Calculated properties

Compound  Case  Functional  Remark  Result
pristine cobalt (0001) substrate  surface Co atom (bonded to H and 9 Co, and to Si of the adsorbate; 0.1 Å above the adsorbate-free surface's top heavy atom) beside reacted SiH(NMe2)3 (split into C6H18N3Si (on Co) and H (on Co)), coverage 1.19 per nm²  r2SCAN ΔSCF on r2SCAN+rVV10 geometries  its lab check passed, but had no case like this; other products may be lower; about the mean of a spin-split line  core-level Co 2p3/2 binding-energy shift (relative to the substrate's own line) 0.01 eV; initial-state part of the Co 2p3/2 shift (relative to the substrate's own line) -0.10 eV; final-state (screening) part of the Co 2p3/2 shift (relative to the substrate's own line) 0.11 eV
uncovered (111) face of CoSi<sub>2</sub> with a terminal silicon–cobalt–silicon trilayer  surface Co atom (bonded to 7 Si, and to S of the adsorbate; 0.3 Å below the adsorbate-free surface's top heavy atom) beside intact adsorbed BuSH, coverage 0.91 per nm²  RPBE ΔSCF on r2SCAN+rVV10 geometries  its lab check passed, but had no case like this  core-level Co 2p3/2 binding-energy shift (relative to the substrate's own line) -0.17 eV